YNiSi (space group P-6m2) by GGA-PBEsol → mass density 5.627 g/cm^3, average nearest-neighbor distance 2.543 Å, cell parameter a 4.038 Å, unit cell dimension c 3.671 Å, average nearest-neighbor distance at the 3-coordinate Ni site 2.331 Å
SbRuO3 (space group R3c), on the lattice of SbCrO3 by CHGNet 0.3.0 (machine-learned potential) → maximum zone-centre vibrational frequency of the computational cell 429.8 cm-1
YCuOS (space group R-3m) by HSE → average electron effective mass 0.38 m0
Ba<sub>3</sub>SeO<sub>6</sub> (space group R-3) by GGA-PBEsol → enthalpy of formation -2.14 eV/atom
V<sub>2</sub>Al (space group Fmmm) by RPA@r2SCAN → enthalpy of formation -0.16 eV/atom
NaBeN (space group Cmce) by GGA-PBEsol → average electron effective mass 0.32 m0
W<sub>2</sub>IrRh (space group P4/mmm) by GGA-PBEsol → average volume per atom 14.6 Å³/atom
1T-hafnium disulphide, +1.5% biaxial strain in the (0001) plane by r2SCAN+D3(BJ) → cell parameter a 3.674 Å, unit cell dimension c 5.825 Å, mass density 5.916 g/cm^3, average nearest-neighbor distance 2.546 Å, d<sub>min</sub>(Hf–first shell) 2.546 Å, largest Hf–ligand distance in the first coordination shell 2.546 Å [measured: unstrained HfS2 (CdI2 type, P-3m1): a = 3.625, c = 5.846 Å; unstrained HfS2 (P-3m1): density = 6.03 g/cm³]
Li<sub>4</sub>CaBi<sub>2</sub> (space group R-3m) by GGA-PBEsol → enthalpy of formation -0.67 eV/atom
CuAlSTe (space group Cc), +3% biaxial strain in the (001) plane by r²SCAN → static relative permittivity 9.6
Cs2RbK3At6 (space group Cm, no. 8) by HSE → enthalpy of mixing ΔH<sub>mix</sub> from the P-3m1 end members CsK<sub>2</sub>At<sub>3</sub> and CsRb<sub>2</sub>At<sub>3</sub> 0.904 meV per atom
LaV<sub>2</sub>CoIr (space group Cmcm) by r²SCAN → DOS within ~0.2 eV of E<sub>F</sub> 0.741 states/eV per atom